Computed values

BaAl2S4 (space group I422) was studied in WC, where its cell volume per atom equals 25 Å³ per atom.
AlGaIn2As3P (space group Cm) was studied in r²SCAN, where its computed band gap equals 0.9 eV.
Within GGA-PBEsol, Y2Si2CN6 (space group Immm) (remark: doubtful) is found to have an average high-frequency dielectric constant of 5.718 and a static refractive index n(0) averaged over directions of 2.391.
FeW3 (space group Cmmm) was studied in HISS, where its cell volume per atom equals 15 Å³ per atom.
AlGa3P2As2 (space group R3m) was studied in r2SCAN+D4, where its cell volume per atom equals 21 Å³ per atom.
Cd3MgTe2SSe (space group Pm) was studied in MS1, where its harmonic average of the effective mass of holes over crystal directions equals 0.325 mₑ and its mixing energy relative to MgCd3S3Se and MgCd3Te3Se in the Pm structure equals -0.559 meV atom⁻¹.
W4SeS3Te4 (space group Cm) was studied in SCAN (remark: doubtful), where its conduction-band effective mass equals 0.56 mₑ.
Within r²SCAN, Zn2Mg3S3Se2 (space group R3m) (ε_[1-100] = -2.25%, uniaxial) is found to have a frequency of the lowest Γ-point optical mode (negative values denote imaginary frequencies) of 33.44 1/cm.
PtTiZr2Si4 (space group Pm) (lattice fixed to that of Zr2TiNiSi4) was studied in GGA-PBEsol, where its λ equals 0.534 and its mean free path of electrons at 300 K equals 3.808 nm.
Within MACE-MPA-0 (machine-learned potential), W4C3 (space group I4/mmm) (remark: without LO-TO splitting) is found to have a maximum zone-center phonon frequency (no LO-TO splitting) of 616 1/cm.
VAgMgO4 (space group I-4) was studied in PET-OMat-S (machine-learned potential), where its bulk modulus B equals 48 GPa.
MgZrO3 (magnesium zirconate) (space group R-3) was studied in GGA-PBEsol, where its formation energy per atom equals -3.2 eV/atom.
CuTiZr2 (space group P4/mmm) ((100) biaxial strain, ε = +3%) was studied in GGA-PBEsol, where its cell volume per atom equals 19 Å³ per atom.
ZnSr2O2Cl2 (space group I4/mmm) was studied in BLYP (remark: without LO-TO splitting), where its maximum zone-center phonon frequency (no LO-TO splitting) equals 443 1/cm.
NaCl2F (space group P4/mmm) was studied in LAK, where its cell volume per atom equals 20 Å³ per atom.
GaInO3 (space group Cmc21) was studied in r2SCAN+D3(BJ), where its mass density equals 6.268 g/cm³, its average nearest-neighbor distance ⟨dNN⟩ equals 1.909 Å, its lattice parameter a equals 3.259 Å, its b lattice parameter equals 14.71 Å, its lattice parameter c equals 5.140 Å and its average distance from the O site to its first coordination shell equals 2.007 Å.